1. Co8AlB3 (P422): MACE-MPA-0 (machine-learned potential) transverse speed of sound in a polycrystal 3.364 km/s, elastic Debye temperature 530.0 K
2. HfZrMn3Ge4 (#42): MACE-MPA-0 (machine-learned potential) transverse speed of sound in a polycrystal 2.952 km/s, elastic Debye temperature 389.7 K
3. Mg3ZnGe2Si2O12 (#1): MACE-MPA-0+D3(BJ) (machine-learned potential) transverse speed of sound in a polycrystal 4.123 km/s, elastic Debye temperature 618.1 K
4. Ti3In2 (#166): DFT (PBEsol) transverse speed of sound in a polycrystal 2.362 km/s, elastic Debye temperature 299.9 K
5. Sr4SiGeO8 (#65): rigid-ion Morse (force field) transverse speed of sound in a polycrystal 3.228 km/s, elastic Debye temperature 459.8 K
6. FrAgSnCl4F2 (#5): HISS transverse speed of sound in a polycrystal 1.021 km/s, elastic Debye temperature 109.2 K
7. FeCu4Se3S (#8): MACE-MPA-0 (machine-learned potential) transverse speed of sound in a polycrystal 2.223 km/s, elastic Debye temperature 276.3 K
8. Ba2SrCaBi2 (P-4m2): r2SCAN meta-GGA transverse speed of sound in a polycrystal 1.558 km/s, elastic Debye temperature 149.5 K
9. HgMg2ZnTe4 (Pmm2): PET-OMat-S (machine-learned potential) transverse speed of sound in a polycrystal 1.677 km/s, elastic Debye temperature 173.1 K
10. Fe8Co2Pd4CuNi (#139): EAM (force field) transverse speed of sound in a polycrystal 2.261 km/s, elastic Debye temperature 326.0 K
11. Hf4Mn2FeCo5 (#12): MACE-MPA-0 (machine-learned potential) transverse speed of sound in a polycrystal 2.382 km/s, elastic Debye temperature 330.3 K
12. Cs2RbMg12As9 (Cmmm): SevenNet-0 (machine-learned potential) transverse speed of sound in a polycrystal 1.871 km/s, elastic Debye temperature 206.2 K
13. Zr4TeSe3 (#25): HSE06 hybrid DFT transverse speed of sound in a polycrystal 3.214 km/s, elastic Debye temperature 387.0 K
14. Co2HfSiGe (#63): SevenNet-l3i5 (machine-learned potential) transverse speed of sound in a polycrystal 2.219 km/s, elastic Debye temperature 309.9 K
15. Cd2HgZn2S5 (#8): PET-OMat-S (machine-learned potential) transverse speed of sound in a polycrystal 2.110 km/s, elastic Debye temperature 245.1 K
16. NbTaW7 (#42): MACE-MPA-0 (machine-learned potential) transverse speed of sound in a polycrystal 2.762 km/s, elastic Debye temperature 362.1 K
17. Rb4SbAsSn2H2 (#6): PET-OMat-S (machine-learned potential) transverse speed of sound in a polycrystal 1.418 km/s, elastic Debye temperature 144.4 K
18. Y6Ir3Co2NiZn3 (#44): PET-OMat-S (machine-learned potential) transverse speed of sound in a polycrystal 1.984 km/s, elastic Debye temperature 247.1 K
19. SrGeOSe2 (#19): DFT (PBEsol) transverse speed of sound in a polycrystal 1.870 km/s, elastic Debye temperature 212.9 K
20. K2MgZrSe2S2 (#10): DFT (PBEsol) transverse speed of sound in a polycrystal 2.730 km/s, elastic Debye temperature 312.6 K
21. Be2Mg4Te3Se2S (#8): PET-OMAD-S (machine-learned potential) transverse speed of sound in a polycrystal 2.068 km/s, elastic Debye temperature 235.7 K
22. Co2BiO6 (#162): DFT (PBEsol) transverse speed of sound in a polycrystal 3.245 km/s, elastic Debye temperature 487.7 K
23. LiAl3In2S4Se4 (P-4): PET-OMAD-S (machine-learned potential) transverse speed of sound in a polycrystal 2.205 km/s, elastic Debye temperature 253.4 K
24. Ag3Au3In2 (C2): MACE-MPA-0 (machine-learned potential) transverse speed of sound in a polycrystal 1.175 km/s, elastic Debye temperature 148.7 K